Simulation summary

r²SCAN predicts that beryllium replacing gallium next to tellurium replacing arsenic (BeGa–TeAs) in gallium(III) arsenide (charge 0, C3v symmetry, local vibrational mode: the 2nd highest of 2) has a harmonic wavenumber of 407 cm-1 and a harmonic wavenumber (64-site cell, one k-point) of 403 cm-1.

G0W0@ωB97X-D3(BJ)//ωB97X-D3(BJ) gives gaseous GaCl2(StBu) (name: (tert-butanethiolato)dichlorogallium) (remark: not checked against measurements) a binding energy of occupied level 2 (counted from the highest, with levels of like energy grouped) of 10.8 eV, a binding energy of occupied level 3 (counted from the highest, with levels of like energy grouped) of 11.6 eV, a binding energy of occupied level 4 (counted from the highest, with levels of like energy grouped) of 11.6 eV, a binding energy of occupied level 5 (counted from the highest, with levels of like energy grouped) of 11.8 eV, a binding energy of occupied level 6 (counted from the highest, with levels of like energy grouped) of 12.3 eV and a binding energy of occupied level 7 (counted from the highest, with levels of like energy grouped) of 12.6 eV.

harmonic transition-state theory on rev-vdW-DF2 gives HCOOH* → COOH* + H* on Mo(110) precovered with 10.7 CO/nm² (supercell area of 1.12 nm²) (remark: this method missed its lab check on clean surfaces' barriers; the barrier may be too high, as the path starts above the reactants' lowest state) a log10 of the forward rate constant in s⁻¹ (200 °C) of 5.3, a log10 of the forward rate constant in s⁻¹ (300 °C) of 6.7, a log10 of the forward rate constant in s⁻¹ (400 °C) of 7.7 and a log10 of the backward rate constant in s⁻¹ (300 °C, per site at unit coverages) of 2.5.

r2SCAN+rVV10 gives the etch step (*N)2SiF2 + HF(g) + H2O(g) → (*N)SiF3 + *NH + H2O(g) (HF breaking the Si-N back bond, with H2O as the proton's relay; once the site has reacted with 1 HF) on a-Si3N4 with 4.3 NH2/nm² and 4.3 NH/nm² (cleavage of the 1.71 Å bond of the Si initially coordinated by F at 1.59 and 1.60 Å and N at 1.71 and 1.73 Å, cell area 1.16 nm²) (remark: one patch of a glass that a learned potential made; one site of one small amorphous model; the surface is metastable, as it has a lower form) a highest occupied level of the slab (before the step, relative to vacuum) of -5.00 eV and a lowest unoccupied level of the slab (before the step, relative to vacuum) of -1.09 eV.

HSE06 on r2SCAN geometries gives a Ga atom (bonded to 4 O at 1.82 to 1.87 Å) (the lower in coupling of 2 such) in a-In–Ga–Zn–O with cation ratio In:Ga:Zn = 1:3:6 (pristine structure from quench run 8) (remark: such values missed their lab check; a learned potential made the glass) a quadrupole coupling C_Q of ⁷¹Ga of 10.6 MHz.

DD-PBE0 on r2SCAN geometries gives Pt interstitial in hydrogenated amorphous silicon nitride (a-SiN:H, 20 at.% H) (charge 0 e, most stable site in each amorphous cell, cell-averaged) (remark: not checked against measurements; the glass is a bond-switching model; the glass settled further in some cells) a solution energy (against a free Pt atom) of -4.69 eV.

ωB97X-D3(BJ) predicts that the reactant complex of the gas-phase protolysis Ni(EtCp)2 + N2H4 → Ni(NH2NH)(EtCp) + EtCpH (triplet; EtCpH: 1-ethylcyclopentadiene) has a Ni-C distance (bond that the reaction breaks) of 2.18 Å, a Ni-C Mayer bond order (bond that the reaction breaks) of 1.94, a H-N distance (bond that the reaction breaks) of 1.01 Å, a H-N Mayer bond order (bond that the reaction breaks) of 0.97, a Ni-N distance (bond that the reaction forms) of 3.94 Å and a Ni-N Mayer bond order (bond that the reaction forms) of 0.00.

r²SCAN gives an O atom (bonded to 1 Ga and 2 Zn at 1.82 to 1.93 Å) in amorphous GaZnO_x (Ga/Zn = 1/5) (pristine structure from quench run 5) (remark: such values missed their lab check; a learned potential made the glass) a quadrupole coupling C_Q of ¹⁷O of 5.89 MHz and a field-gradient asymmetry η of 0.31.

LAK on r2SCAN geometries predicts that an O atom (bonded to 1 In and 2 Ga; 3.91 Å from the defect) at an O vacancy with one H 5.5 Å away (charge +1; as H on metal; the missing O was bonded to 1 In and 2 Ga; the metals nearest to the vacant site are Ga at 1.8 Å, Ga at 2.1 Å, In at 2.3 Å, Ga at 2.8 Å and Ga at 3.3 Å) in a-In–Ga–Zn–O with cation ratio In:Ga:Zn = 2:3:1 (remark: such values missed their lab check; a learned potential made the glass) has a quadrupole coupling C_Q of ¹⁷O of 5.59 MHz.

r2SCAN+rVV10 gives a surface Zr atom (bonded to 6 O, and to Cl of the adsorbate; 1.5 Å below the adsorbate-free surface's top heavy atom; one of 2 alike) beside intact adsorbed AlCl3 on monoclinic ZrO2(-111) hydroxylated to 4.5 bridged OH groups/nm² (surface coverage 0.75 nm⁻²) (remark: a bond of the surface opens) a shortest bond length Zr-O of 2.05 Å, a longest bond length Zr-O of 2.27 Å and a bond length Zr-Cl (to the adsorbate) of 2.70 Å.

r2SCAN ΔSCF on r2SCAN+rVV10 geometries predicts that a surface Ge atom (bonded to 3 Ge, and to Cl of the adsorbate; 0.6 Å below the adsorbate-free surface's top heavy atom) beside intact adsorbed TiCl4 on bare Ge(100), with buckled dimers (p(2×2)) (coverage 0.78 per nm²) (remark: its lab check passed, but had no case like this; a 3p hole stands in for the 3d one) has a core-level Ge 3d5/2 binding energy (from the vacuum level of the adsorbate-free surface, calibrated to one measured line) of 34.24 eV, a core-level Ge 3d5/2 binding-energy shift (relative to the substrate's own line) of 0.44 eV, an initial-state part of the Ge 3d5/2 shift (relative to the substrate's own line) of 0.32 eV and a final-state (screening) part of the Ge 3d5/2 shift (relative to the substrate's own line) of 0.12 eV.

r2SCAN+rVV10 on r2SCAN geometries gives interstitial Ga in amorphous La2Si2O7 (+2 charge state, Fermi level at the middle of the gap, averaged over supercells using the most stable site in each) (remark: not checked against measurements; a learned potential made the glass) a solution energy (against bulk Ga) of 0.31 eV and a solution energy (against a free Ga atom) of -2.72 eV.

HSE06 ΔSCF gives an O atom (bonded to 1 H at 0.97 Å and 2 Hf at 2.18 to 2.25 Å; bonded to the added H; 1.2 Å into the amorphous HfO2 from the interface) at an O vacancy with added H (charge +3; 0.3 Å into the amorphous HfO2 from the interface) in a stack of HfO2 on In3GaZn2O8 (both amorphous) (remark: atoms' shifts narrowly missed their lab check; one small model of the interface; includes a wider rearrangement of the stack; atoms move off their sites; the passivant doesn't stay bonded at the defect) a core-level O 1s binding-energy shift (relative to the mean line inside the amorphous HfO2 without the defect) of 1.84 eV.

PBEsol gives the (11-21)[1-100] symmetric tilt grain boundary in hcp Ti (0 K tensile test normal to the GB at fixed cross section, bicrystal model with 36 sites, 5.1 Å smallest width and 13 Å GB spacing, plane waves up to 520 eV, elongation relative to the clean bicrystal, tension positive) (remark: a lower structure of the boundary may exist; the cell's two boundaries interact) a normal stress (at 18% strain) of 16.5 GPa, a normal stress (at 21% strain) of 17.5 GPa and a normal stress (at 24% strain) of 18.4 GPa.

RPBE predicts that cobalt aluminide [Pm-3m] (one-dimensional strain normal to (100), laterally clamped) (remark: past the first instability in r2SCAN) has a true tensile stress (at 66% tensile strain) of 33.3 GPa.

r²SCAN gives an O atom (bonded to 2 Ga and 2 Zn; to 2 Ga and 1 Zn without the defect; 3.22 Å from the defect) at an O vacancy with one H 2.4 Å away (charge -1; as H on metal; the missing O was bonded to 1 Ga and 2 Zn; the metals nearest to the vacant site are Zn at 1.5 Å, Ga at 1.6 Å, Zn at 1.6 Å, Zn at 3.5 Å and Ga at 3.6 Å) in reduced-density amorphous InGaZnO4 (ρ = 5.24 g cm⁻³) (remark: such values missed their lab check; a learned potential made the glass; metals trap two of the electrons, and in HSE06 such forms are almost never as stable as charge +1) a quadrupole coupling C_Q of ¹⁷O of 3.49 MHz and a field-gradient asymmetry η of 0.30.